the Σ27 (115)[1-10] symmetric tilt grain boundary in fcc Cu; LAK + Landauer transport (remark: the same calculation in r2SCAN missed its lab check; may depend on the cell's size; the boundary changed form in its last relaxation); area-specific resistance: 0.124 fΩ m²; average probability of electron reflection: 12.3 %; areal Landauer conductance: 0.9885 ×10¹⁵ S/m²
Σ5 (210)[001] symmetric tilt grain boundary in bcc Nb; r2SCAN + Landauer transport (remark: this method missed its lab check); area-specific resistance: 0.520 fΩ m²; average probability of electron reflection: 49.7 %; areal Landauer conductance: 0.9562 ×10¹⁵ S/m²
the Σ65 (11 3 0)[001] symmetric tilt grain boundary in bcc Mo; r2SCAN + Landauer transport (remark: this method missed its lab check); area-specific resistance: 0.604 fΩ m²; average probability of electron reflection: 42.6 %; areal Landauer conductance: 0.7058 ×10¹⁵ S/m²
[1$\bar{1}$0] asymmetric tilt boundary Σ3(77$\bar{8}$)/($\bar{1}$$\bar{1}$4) in BCC W; r2SCAN + Landauer transport (remark: this method missed its lab check; may not be converged); area-specific resistance: 1.16 fΩ m²; mean electron reflectivity seen from the (77$\bar{8}$) grain: 49.1 %; mean electron reflectivity seen from the ($\bar{1}$$\bar{1}$4) grain: 50.7 %; areal Landauer conductance: 0.4287 ×10¹⁵ S/m²
the fcc Ir(111) / 12.1 S atoms per nm² / fcc Ir(111) junction, listed from the bottom up, close-packed rows parallel, the two leads aligned; PBEsol + Landauer transport (remark: the same calculation in r2SCAN missed its lab check on sharp joins of pure metals; an idealized interface); area-specific resistance: 0.832 fΩ m²; average probability of electron reflection: 61.2 %; areal Landauer conductance: 0.7354 ×10¹⁵ S/m²
Σ9 (221)[1-10] symmetric tilt grain boundary in CsCl-type RhAl; PBEsol + Landauer transport (remark: the same calculation in r2SCAN missed its lab check on pure metals' clean boundaries); area-specific resistance: 2.22 fΩ m²; average probability of electron reflection: 48.8 %; areal Landauer conductance: 0.2201 ×10¹⁵ S/m²
(21$\bar{3}$3) twin grain boundary in hcp hafnium; PBEsol + Landauer transport (remark: the same calculation in r2SCAN missed its lab check); area-specific resistance: 2.18 fΩ m²; average probability of electron reflection: 54.1 %; areal Landauer conductance: 0.2479 ×10¹⁵ S/m²
fcc Ir(111) / 4 atomic planes of CsCl-type RuAl(110) / fcc Ir(111) junction, listed from the bottom up, matched at 15:8:15 surface cells, strained by up to 2.2%, close-packed rows parallel, the two leads twinned; PBEsol + Landauer transport (remark: the same calculation in r2SCAN missed its lab check on sharp joins of pure metals; an idealized interface); area-specific resistance: 1.92 fΩ m²; average probability of electron reflection: 78.4 %; areal Landauer conductance: 0.4076 ×10¹⁵ S/m²
the fcc Ir(111) / 4 atomic planes of bcc Mo(110) / fcc Ir(111) junction, listed from the bottom up, matched at 15:14:15 surface cells, strained by up to 1.4%, each crystal's close-packed rows turned from the last one's by 11° then 11°, the two leads aligned; LAK + Landauer transport (remark: the same calculation in r2SCAN missed its lab check on sharp joins of pure metals; an idealized interface); area-specific resistance: 1.81 fΩ m²; average probability of electron reflection: 77.0 %; areal Landauer conductance: 0.4263 ×10¹⁵ S/m²
substitutional Ru on the Al site at the 52.2° Σ75 (3 $\bar{4}$ 0)/(2 $\bar{1}$1 10) asymmetric grain boundary in CsCl-type RuAl, lowest arrangement found, 5.99 antisite atoms per nm²; r2SCAN + Landauer transport (remark: this method missed its lab check on pure metals' clean boundaries; without spin, though a magnetic state lies lower); area-specific resistance: 1.71 fΩ m²; mean electron reflectivity seen from the (3 $\bar{4}$ 0) grain: 69.9 %; mean electron reflectivity seen from the (2 $\bar{1}$1 10) grain: 70.0 %; areal Landauer conductance: 0.4088 ×10¹⁵ S/m²
(103)[010] symmetric tilt grain boundary in θ-CuAl2; r2SCAN + Landauer transport (remark: this method missed its lab check on pure metals' clean boundaries; may include another fault beside the boundary); area-specific resistance: 0.839 fΩ m²; average probability of electron reflection: 47.3 %; areal Landauer conductance: 0.5638 ×10¹⁵ S/m²
bcc W(110) / 7 atomic planes of N-terminated rock-salt TiN(111) / hcp Ru(0001) junction, listed from the bottom up, matched at 10:9:12 surface cells, strained by up to 3.1%, each crystal's close-packed rows turned from the last one's by 0° then 29°; r2SCAN + Landauer transport (remark: this method missed its lab check on sharp joins of pure metals; an idealized interface); area-specific resistance: 2.60 fΩ m²; mean reflection coefficient for electrons arriving from the bottom W layer: 63.8 %; mean reflection coefficient for electrons arriving from the top Ru layer: 83.5 %; areal Landauer conductance: 0.2827 ×10¹⁵ S/m²
asymmetric 21.8° grain boundary (1 -5 3)/(1 -17 5) (Σ21) in fcc Rh; PBEsol + Landauer transport (remark: the same calculation in r2SCAN missed its lab check); area-specific resistance: 0.349 fΩ m²; mean electron reflectivity seen from the (1 $\bar{5}$ 3) grain: 44.6 %; mean electron reflectivity seen from the (1 $\bar{1}$7 5) grain: 45.2 %; areal Landauer conductance: 1.287 ×10¹⁵ S/m²
Σ9 (114)[1-10] symmetric tilt grain boundary in bcc Ta; r2SCAN + Landauer transport (remark: this method missed its lab check; may include another fault beside the boundary; may depend on the cell's size); area-specific resistance: 1.25 fΩ m²; average probability of electron reflection: 68.7 %; areal Landauer conductance: 0.5484 ×10¹⁵ S/m²
the (10-17)[1-210] symmetric tilt grain boundary in hcp Ru; PBEsol + Landauer transport (remark: the same calculation in r2SCAN missed its lab check); area-specific resistance: 0.689 fΩ m²; average probability of electron reflection: 54.2 %; areal Landauer conductance: 0.7863 ×10¹⁵ S/m²
the Σ5 (001) twist grain boundary in C11b MoSi2; r2SCAN + Landauer transport (remark: this method missed its lab check on pure metals' clean boundaries; sensitive to the cell, as the crystal has few channels; may not be converged); area-specific resistance: 48.0 fΩ m²; average probability of electron reflection: 85.2 %; areal Landauer conductance: 0.01776 ×10¹⁵ S/m²
stack of fcc copper (111) topped by Re$_{2}$Al (103) in its C11b phase, listed from the bottom up, matched at 18:5 surface cells, strained by up to 1.5%, each crystal's close-packed rows turned from the last one's by 3°; PBEsol + Landauer transport (remark: the same calculation in r2SCAN missed its lab check on sharp joins of pure metals; an idealized interface); area-specific resistance: 1.34 fΩ m²; mean reflection coefficient for electrons arriving from the bottom Cu layer: 65.4 %; mean electron reflection probability for incidence from the upper Re$_{2}$Al: 37.5 %; areal Landauer conductance: 0.3841 ×10¹⁵ S/m²
fcc gold(111) / fcc rhodium(111), listed from the bottom up, matched at 13:16 surface cells, strained by up to 1.1%, each crystal's close-packed rows turned from the last one's by 14°; PBEsol + Landauer transport (remark: the same calculation in r2SCAN missed its lab check; an idealized interface); area-specific resistance: 0.524 fΩ m²; mean reflection coefficient for electrons arriving from the bottom Au layer: 12.1 %; mean reflection coefficient for electrons arriving from the top Rh layer: 66.3 %; areal Landauer conductance: 0.7489 ×10¹⁵ S/m²
MnP-type NiSi(010) / 4 atomic planes of hcp Ti(0001) / bcc W(110) junction, listed from the bottom up, matched at 3:12:13 surface cells, strained by up to 2.9%, each crystal's close-packed rows turned from the last one's by 13° then 0°; LDA + Landauer transport (remark: the same calculation in r2SCAN missed its lab check on sharp joins of pure metals; an idealized interface; its magnetic state is unsure); area-specific resistance: 4.14 fΩ m²; avg. electron reflectance as seen from the bottom NiSi side: 70.1 %; mean reflection coefficient for electrons arriving from the top W layer: 81.1 %; areal Landauer conductance: 0.1827 ×10¹⁵ S/m²
B20 CoSi(001) / 7 atomic planes of N-terminated rock-salt TaN(111) / B20 CoSi(001) junction, listed from the bottom up, matched at 5:12:5 surface cells, strained by up to 2.7%, each crystal's close-packed rows turned from the last one's by 7° then 7°; LDA + Landauer transport (remark: the same calculation in r2SCAN missed its lab check on sharp joins of pure metals; an idealized interface; a layer is distorted or partly rebuilt; may not be converged; sensitive to the cell, as the crystal has few channels; its magnetic state is unsure; a lower structure may exist); area-specific resistance: 36.7 fΩ m²; average probability of electron reflection: 75.1 %; areal Landauer conductance: 0.02044 ×10¹⁵ S/m²
asymmetric 46.8° grain boundary (1 -12 8)/(14 -3 2) (Σ19) in CsCl-type NiAl; PBEsol + Landauer transport (remark: the same calculation in r2SCAN missed its lab check on pure metals' clean boundaries; a form of nearly equal energy has another resistance); area-specific resistance: 0.743 fΩ m²; mean electron reflectivity seen from the (1 $\bar{1}$2 8) grain: 44.0 %; mean electron reflectivity seen from the (14 $\bar{3}$ 2) grain: 42.0 %; areal Landauer conductance: 0.5783 ×10¹⁵ S/m²
W-rich antiphase boundary on (0 0 1) with displacement vector 1/3[0 0 -1] in C11b WSi2; LAK + Landauer transport (remark: the same calculation in r2SCAN missed its lab check on pure metals' clean boundaries; sensitive to the cell, as the crystal has few channels); area-specific resistance: 13.8 fΩ m²; average probability of electron reflection: 63.6 %; areal Landauer conductance: 0.04617 ×10¹⁵ S/m²
symmetric Σ17(334)[1$\bar{1}$0] tilt boundary in face-centered cubic aluminum; LAK + Landauer transport (remark: the same calculation in r2SCAN missed its lab check); area-specific resistance: 0.343 fΩ m²; average probability of electron reflection: 32.0 %; areal Landauer conductance: 0.9325 ×10¹⁵ S/m²
the fcc Cu(111) / Sc-terminated CrB-type ScSi(010) junction, listed from the bottom up, matched at 16:6 surface cells, strained by up to 0.9%, each crystal's close-packed rows turned from the last one's by 5°; PBEsol + Landauer transport (remark: the same calculation in r2SCAN missed its lab check on sharp joins of pure metals; an idealized interface); area-specific resistance: 2.88 fΩ m²; mean reflection coefficient for electrons arriving from the bottom Cu layer: 81.6 %; mean electron reflection probability for incidence from the upper ScSi: 37.0 %; areal Landauer conductance: 0.2056 ×10¹⁵ S/m²
CsCl-type NiAl(110) / about 10 Å of melt-quenched Ti3SiN4 / CsCl-type NiAl(110) junction, the lowest in energy of 3 small samples, listed from the bottom up, close-packed rows parallel; LDA + Landauer transport (remark: the same calculation in r2SCAN missed its lab check on sharp joins of pure metals; a learned potential made the glass; its magnetic state is unsure); area-specific resistance: 4.88 fΩ m²; average probability of electron reflection: 83.7 %; areal Landauer conductance: 0.1716 ×10¹⁵ S/m²
the bcc W(110) / 7 atomic planes of Ti-terminated rock-salt TiN(111) / bcc W(110) junction, listed from the bottom up, matched at 10:9:10 surface cells, strained by up to 1.3%, close-packed rows parallel; LAK + Landauer transport (remark: the same calculation in r2SCAN missed its lab check on sharp joins of pure metals; an idealized interface); area-specific resistance: 2.82 fΩ m²; average probability of electron reflection: 66.7 %; areal Landauer conductance: 0.2364 ×10¹⁵ S/m²
junction of (110)-oriented bcc Nb with (111)-oriented fcc Rh, listed from the bottom up, matched at 9:11 surface cells, strained by up to 0.3%, each crystal's close-packed rows turned from the last one's by 5°; r2SCAN + Landauer transport (remark: this method missed its lab check; an idealized interface; it has moments that may be an artifact); area-specific resistance: 0.777 fΩ m²; mean reflection coefficient for electrons arriving from the bottom Nb layer: 57.9 %; mean reflection coefficient for electrons arriving from the top Rh layer: 64.3 %; areal Landauer conductance: 0.7862 ×10¹⁵ S/m²
junction of (110)-oriented bcc Ta with (111)-oriented fcc Ir, listed from the bottom up, matched at 5:6 surface cells, strained by up to 0.6%, each crystal's close-packed rows turned from the last one's by 19°; r2SCAN + Landauer transport (remark: this method missed its lab check; an idealized interface); area-specific resistance: 0.793 fΩ m²; mean reflection coefficient for electrons arriving from the bottom Ta layer: 56.5 %; mean reflection coefficient for electrons arriving from the top Ir layer: 60.9 %; areal Landauer conductance: 0.7399 ×10¹⁵ S/m²
7.5 O atoms/nm² at the interface between MnP-type PtSi(010) and MnP-type PtSi(010), listed from the bottom up, close-packed rows parallel; PBEsol + Landauer transport (remark: the same calculation in r2SCAN missed its lab check on sharp joins of pure metals; an idealized interface; a lower structure may exist); area-specific resistance: 4.03 fΩ m²; average probability of electron reflection: 63.5 %; areal Landauer conductance: 0.1575 ×10¹⁵ S/m²
Σ5 (001) twist grain boundary in rock-salt TiC; r2SCAN + Landauer transport (remark: this method missed its lab check on pure metals' clean boundaries); area-specific resistance: 39.4 fΩ m²; average probability of electron reflection: 92.3 %; areal Landauer conductance: 0.02339 ×10¹⁵ S/m²
Σ9 (114)[1-10] symmetric tilt grain boundary in fluorite NiSi2; LAK + Landauer transport (remark: the same calculation in r2SCAN missed its lab check on pure metals' clean boundaries; a lower structure may exist); area-specific resistance: 4.92 fΩ m²; average probability of electron reflection: 71.5 %; areal Landauer conductance: 0.1455 ×10¹⁵ S/m²
Si-terminated fluorite NiSi2(111) / C11b WSi2(110) junction, listed from the bottom up, matched at 4:3 surface cells, strained by up to 1.6%, close-packed rows parallel; PBEsol + Landauer transport (remark: the same calculation in r2SCAN missed its lab check on sharp joins of pure metals; an idealized interface; sensitive to the cell, as the crystal has few channels); area-specific resistance: 5.77 fΩ m²; avg. electron reflectance as seen from the bottom NiSi$_{2}$ side: 83.2 %; mean electron reflection probability for incidence from the upper WSi$_{2}$: 29.7 %; areal Landauer conductance: 0.09777 ×10¹⁵ S/m²